At the r²SCAN level, O8Pt2SnZn2 (Pm, no. 6) shows an E_form of -1.21 eV/atom.